Computed values

PBEsol predicts that Hf transport along the Σ11 (113)/[1-10] symmetric tilt grain boundary in face-centred cubic Rh (remark: the same calculation in r2SCAN missed its lab check) has an Arrhenius activation energy for diffusion along [1-10], including any point-defect formation term of 2.67 eV, an Arrhenius activation energy for diffusion along [33-2], including any point-defect formation term of 3.55 eV, a minimum activation energy over directions, referenced to bulk diffusion of -1.19 eV and an activation energy in the easiest direction minus the bulk value, plus the segregation energy of -1.46 eV.
HSE06 predicts that Sb-for-Hf substitution in a freestanding 1T-phase HfS2 monolayer (remark: not checked against measurements) has a formation energy when neutral (from solid Sb and hcp Hf) of 5.29 eV.
r2SCAN+rVV10 predicts that the α-PbO2 form of TiO2 co-doped on the Ti sublattice with 3 V and 1 Li per 16 formula units (lowest arrangement found, stress-free) (remark: this method missed its lab check; these methods wrongly put other TiO2 phases below rutile; the α-PbO2-type cell's phonons weren't tested) has a total energy with respect to the rutile phase of -20.9 meV per formula unit.
harmonic transition-state theory on RPBE//rev-vdW-DF2 predicts that Si2H6* → 2 SiH3* on Br-precovered, Si-terminated NbSi2(10-12) (6.5 Br nm⁻²) (1.53 nm² cell) (remark: the surface itself rearranges; the layer rearranges into a higher form than its reference, and a lower one may exist; only an estimate, as no saddle converged) has a log₁₀(k_−1/s⁻¹), reverse step, per site with θ = 1 for each reacting adsorbate, T = 300 °C of -2.6 and a log10(reaction probability per collision from the gas) at 300 °C, site blocking by the layer ignored of -28.4.
RPBE on r2SCAN geometries predicts that a substitutional yttrium impurity at the aluminum site (Y_Al) in Pt-Al compound PtAl2 (Fm-3m) (rich limits set by the pure elements or spontaneous vacancies, ignoring other compounds) (remark: not checked against measurements; may not be converged with the cell's size) has a solution energy of Y under Pt-rich conditions, relative to bulk Y of -0.83 eV and a solution energy of Y under Al-rich conditions, relative to bulk Y of 0.49 eV.
ωB97M-V//ωB97X-D3(BJ) gives the gas-phase reaction NH3 + SiCl(OSiH3)3 → HCl + Si(NH2)(OSiH3)3 (second reactant: a molecular model of a chloride; surface modeled: silica) (remark: not checked against measurements) a reaction free energy ΔG at 100 °C and 1 bar of 28.7 kJ/mol, a reaction free energy ΔG at 200 °C and 1 bar of 27.9 kJ/mol, a reaction free energy ΔG at 300 °C and 1 bar of 26.9 kJ/mol and a reaction free energy ΔG at 400 °C and 1 bar of 25.6 kJ/mol.
PBEsol on HSE06 geometries predicts that the aluminum-copper pair (Al_Hf–Cu_i) in monoclinic HfO2 (charge +3, spin 1/2, about C1 symmetry, nucleus: Cu with 5 O at 1.80 to 2.36 Å, 1 Al at 2.53 Å and 1 Hf at 2.68 Å, part of the defect, 3.24 Å from the atom with the most spin) has a N↑ − N↓ in the atom's Voronoi cell of 0.004 electrons.
HSE06-D3(BJ)//r2SCAN+rVV10 gives the etch step (*Si)(*SiH)2Si• + PF5(g) → (*Si)(*SiH)2SiF + PF4(g) (the dangling bond taking F from PF5) on Si(110), with one H on each top Si atom (1.25 nm² cell) (remark: not checked against measurements) a binding energy of the reactant to the surface (negative if bound) of -0.14 eV, a net energy change from isolated reactants to isolated products of -0.16 eV, a reaction energy from separated reactants to adsorbed products of -0.42 eV and a desorption energy of the gas-phase product of 0.26 eV.
PBEsol ΔSCF on r2SCAN+rVV10 geometries predicts that a C atom (bonded to H, C and N; one of 2 alike) of intact adsorbed imidazole on Mo(110) with one threefold-site O atom per two top-layer Mo atoms (2×1 periodicity) (coverage 0.89 per nm²) (remark: not checked against measurements; at best metastable, as a reacted form is lower) has a core-level C 1s binding-energy shift (relative to C bonded to H, C and N in gaseous imidazole, a mean over 2 such atoms, after adding the adsorbate-free surface's work function) of -0.42 eV.
r2SCAN gives Sc on Hf's site in HfZrO4 (P-1) (an ordered alloy) a Bader charge on Sc for defect charge state q = +1 of 2.11 e and a Bader charge on Sc for defect charge state q = -1 of 2.12 e.
PW6B95-D3(BJ)//ωB97X-D3(BJ) gives the gas-phase protolysis Si(CH3)(OCH3)3 + CH3OH → Si(OCH3)4 + CH4 (remark: the same calculation in ωB97M-V missed its lab check on activation energies) an enthalpy of activation at 298 K (singlet pathway, from separated reactants) of 155.5 kJ/mol.
PBEsol gives diffusion of the pair of substitutional Ta and a vacancy on Al sites in bulk θ-CuAl2 (remark: not checked against measurements) an E_mig of 1.47 eV.
r2SCAN predicts that (Si, Ce)-codoped t-Hf0.5Zr0.5O2 (P42/nmc) with dopants on 3.12% and 3.12% of cation sites, respectively (stress-free, one quasi-random Hf15Zr15SiCeO64 cell) (remark: not checked against measurements; the tetragonal cell is distorted, and is tetragonal only on average) has a calculated bandgap energy (counting any defect levels) of 2.42 eV.
r2SCAN on HSE06 geometries predicts that the calcium-hafnium pair (Ca_Al–Hf_Al) in sapphire (Al2O3) (charge -1, spin 1/2, about C3 symmetry, nucleus: Ca with 6 O at 2.09 to 2.29 Å, part of the defect, 2.83 Å from the atom with the most spin) (remark: the isotropic part lacks core polarization) has a ⁴³Ca Fermi contact coupling of -4.29 MHz and an anisotropic ⁴³Ca hyperfine constant b (A∥ = a + 2b) of -0.72 MHz.
PBEsol predicts that Cr segregant at the N-terminated Cu(111)/WC-type TaN(0001) coincidence interface (one solute atom per 0.66 nm², matched at 4:3 surface cells, rotated by 30°, TaN strained by -0.6% and -0.6%) (remark: the same calculation in r2SCAN missed its lab check; an idealized interface, with no sites tried inside the TaN; the two sides sheared, so it depends on the coverage; the fracture surfaces are metastable) has an effect of solute on work of separation, per solute atom, Rice-Wang (positive = cohesion-enhancing, negative = embrittling), TaN-side fracture surface carrying the solute of -0.92 eV.
HSE06 predicts that Si replacing Ga near the interface of an amorphous Al2O3 layer on amorphous InGaZnO4 (0.3 Å into the amorphous InGaZnO4 from interface 2, at a site bonded to 5 O) (remark: one site in one model) has a net magnetic moment (spin only) in charge state +2 of 1 Bohr magnetons, a d(Si–O), shortest bond of the Si atom, q = +2 of 1.651 Å, an IAO partial charge on Si (charge state +2) of 1.74 e and a largest local magnetic moment by Hirshfeld analysis, on O, charge state +2 of 0.51 Bohr magnetons.
r2SCAN predicts that Rh on N's site in V2N (P-31m) (the lowest of the inequivalent sites, rich limits set by the pure elements or spontaneous vacancies, ignoring other compounds) (remark: not checked against measurements) has a solution energy of Rh under V-rich conditions, relative to bulk Rh of 2.93 eV and a solution energy of Rh under N-rich conditions, relative to bulk Rh of 6.21 eV.
DD-r2SCAN predicts that a substitutional nitrogen impurity at the oxygen site (N_O) in baddeleyite (ZrO2) (on the O site with 3 Zr neighbours at a mean 2.09 Å, net spin 1 μB at charge +4 and 0 μB at charge +3, in a metastable form at charge +3) (remark: it has rearranged away from the named sites; one charge is never the lowest (negative U); such values missed their lab check) has a free-to-bound emission linewidth at 0 K (electron capture in charge state +4) of 0.53 eV.
r2SCAN predicts that an O atom (bonded to 2 Ga and 1 Zn; 3.17 Å from the defect) at an O vacancy holding one H (charge -1; as H on metal; the missing O was bonded to 2 In and 2 Zn; nearest metals In at 1.7 Å, In at 2.1 Å, Zn at 2.3 Å, Zn at 2.3 Å and In at 3.2 Å) in amorphous 4:2:3 indium-gallium-zinc oxide (remark: such values missed their lab check; a learned potential made the glass; metals trap two of the electrons, and in HSE06 such forms are almost never as stable as charge +1; the sign means little, as η is near 1) has a ¹⁷O quadrupolar coupling constant C_Q of -4.89 MHz and an electric field gradient asymmetry parameter of 0.96.
r2SCAN+rVV10 gives Sb2Te3 (R-3m) (tetradymite structure, in shear on (0001) along [1-100], other stresses relaxed) (remark: this method missed its lab check) an ideal shear strength (first maximum of the true stress) of 0.49 GPa and a τ_ideal/G of 0.030.
BEEF-vdW + harmonic transition-state theory on rescaled rev-vdW-DF2 geometries and vibrations gives N diffusion into the Si/Ti-terminated TiSi(210) surface (axes b < c < a, the most weakly bound atom of an adsorbed layer of 5.1 N atoms/nm² (5 per cell), with the others left on the surface, from its most stable site on the surface to that up to 2.15 Å deep) (remark: not checked against measurements) a decadic logarithm of the 200 °C rate coefficient in s⁻¹ of 0.1, a decadic logarithm of the 300 °C rate coefficient in s⁻¹ of 2.4 and a decadic logarithm of the 400 °C rate coefficient in s⁻¹ of 3.9.
TASK on r2SCAN geometries gives InAlP2 (P-4m2) with 6.25% Ge substitution for P (1.4×10²¹ cm⁻³) (ordered alloy, periodic array of neutral dopants, at the undoped r2SCAN lattice, no spin-orbit coupling) (remark: not checked against measurements; its carriers are neither clearly free nor bound; the valence band edge is ill-defined) a calculated center of gravity of the minority-spin in-gap impurity band relative to the valence-band maximum of 0.35 eV, a calculated E_bottom(in-gap impurity band, minority spin) − E_VBM of 0.18 eV, a calculated upper edge of the minority-spin impurity band in the gap, measured from the valence band maximum of 0.68 eV, a band filling of the minority-spin impurity states in the gap of 9 %, a Ge-projected weight of the in-gap impurity band (minority spin) of 27 % and a total projected weight on Ge's neighbors of the in-gap impurity states in the minority spin channel of 24 %.
r2SCAN+rVV10 gives the reaction O-SnI3* + H2O → O-SnI2(OH)* + HI (co-reactant's ligand exchange; following O-H* + SnI4 → O-SnI3* + HI; the grafted Sn is bonded to one O and two OH of the surface) on hydroxylated β-Ga2O3(010) surface (5.8 terminal OH nm⁻², 5.8 bridging OH nm⁻²) (1.37 nm² cell) (remark: the saddle covers only part of the step) a ΔZPE‡ (transition state minus adsorbed state) of -0.03 eV and a change in the transition-state energy on including ZPE, versus separated reactants of 0.09 eV.
PBEsol predicts that the [1-210]-oriented step edge, as found on vicinal surfaces inclined toward (10-10), on the (10-11) face of Co (P6_3/mmc) (unreconstructed, terrace ending in a close pair of planes, one layer high, from the vicinal (20-21) surface with terraces 8.0 Å wide, second lowest-energy edge termination in PBEsol, whose least coordinated atom is Co with 6 neighbours, for the Co atom with 8 neighbours within 2.92 Å) has a displacement u⊥ from the bulk lattice site (normal to the vicinal plane, positive outwards) of -0.04 Å, a mean bond-length relaxation (d − d_bulk)/d_bulk of -0.8 %, a centre of gravity of the occupied d states referenced to the Fermi energy of -2.01 eV and an atomic moment μat of 1.78 Bohr magnetons.
rev-vdW-DF2//r2SCAN+rVV10 gives the reaction H(g) → H(surface) on iridium (111) surface, bare before adsorption, with 11.8 × 10¹⁴ H atoms/cm² adsorbed (0.76 nm² cell) (remark: r2SCAN+rVV10 missed its lab check) a mean energy of reaction for building up this coverage from zero of -2.89 eV.
r2SCAN gives gallium at the coincidence-lattice interface of molybdenum (110) with the (0001) face of β-phase Si3N4 (one solute atom per 1.05 nm², matched at 15:2 surface cells, rotated by 19.5°, Si3N4 strained by 3.6% and 1.5%) (remark: not checked against measurements; an idealized interface, with no sites tried inside the Si3N4) a solute binding energy at the most stable site relative to a substitutional site in bulk Mo, negative if bound of -0.65 eV.
a mean-field microkinetic model on RPBE//rev-vdW-DF2 (worse than guessing on published processes) gives thermal ALD of NiAl on Al/Ni-terminated NiAl(110) from Ni(iPr-amd)2, then AlI3, then H2 (doses: 10 Pa for 2 s then 100 Pa for 10 s then 100 Pa for 10 s, with 5 s purges, iPr-amd: N,N'-diisopropylacetamidinate) (remark: this model missed its lab check; the precursor already loosens a ligand as it lands; the model has no sink for the precursor's carbon, so any that stays limits growth; no growth of NiAl; that may be false, as this functional puts deposition too far uphill) a net growth per cycle (GPC) of Al at 100 °C of 0.00 atoms/nm², a net growth per cycle (GPC) of Ni at 100 °C of 0.00 atoms/nm², a net growth per cycle (GPC) of Al at 200 °C of 0.00 atoms/nm², a net growth per cycle (GPC) of Ni at 200 °C of 0.00 atoms/nm², a net growth per cycle (GPC) of Al at 300 °C of 0.00 atoms/nm² and a net growth per cycle (GPC) of Ni at 300 °C of 0.00 atoms/nm².
r2SCAN gives a substitutional lithium impurity at the indium site (Li_In) in bixbyite In2O3 (Ia-3) (C2-symmetric In site, charge +1, 1 unpaired electron) a lithium–oxygen distance for the 2 closest oxygen neighbors of 2.01 Å, a Li–O distance (3rd to 4th nearest O atoms) of 2.16 Å and a d(Li–O) for the 5th–6th nearest O atoms of 2.28 Å.
r2SCAN+rVV10//rev-vdW-DF2 gives solid La(C12H19N2)3 (C12H19N2 has SMILES CC(C)N=C(C#CC1CC1)[N-]C(C)C) (molecular crystal, space group P-1, 2 formula units per primitive cell, hypothetical packing copied from the Ho analogue, an ordered model of a disordered crystal) (remark: the same calculation in rev-vdW-DF2 missed its lab check on differences between like compounds) a vibrationless sublimation energy Δ_subE at 0 K of 202.9 kJ/mol and a heat of sublimation at 298 K (approximated as static energy − 2RT) of 197.9 kJ/mol.
HISS predicts that one Cl atom replacing one O atom in amorphous In-Ga-Zn oxide (In:Ga:Zn atomic ratio 1:1:2) (at an O site originally bonded to Zn at 1.97 Å, Zn at 2.07 Å, In at 2.13 Å, In at 2.29 Å) (remark: a learned potential made the glass; not checked against measurements; one site in one model) has a Fermi level, counted upwards from the conduction band minimum, at which the ion takes two electrons and parts into a neutral O vacancy and a distant ion (charge +1) of 0.16 eV.
ωB97X-D3(BJ) gives the gas-phase addition MoOCl3 + SiH2Cl2 → Mo(SiH2ClO)Cl4 a charge on the molybdenum centre in the product by Hirshfeld partitioning of 0.74 e and a charge on the silicon centre in the product by Hirshfeld partitioning of 0.43 e.
r2SCAN gives the indium-lithium pair (In_Ge–Li_i) in Ge (at the measured lattice, charge 0, C3v symmetry, local vibrational mode: the highest of 2, mainly a stretch of In-Li) a harmonic isotope shift for ⁷Li → ⁶Li substitution at the defect Li site of 26.9 cm^-1.